AtH4N (P-43m) / DFT-PBEsol / volume: 14 Å³/atom
AgCd2GaTe4 (Pm) / DFT-PBEsol / volume: 32 Å³/atom
Ca2PtSi (P21/m) / vdW-DF3-opt1 / volume: 24 Å³/atom
LaP2PdRh (P4/nmm) / DFT-r2SCAN / volume: 17 Å³/atom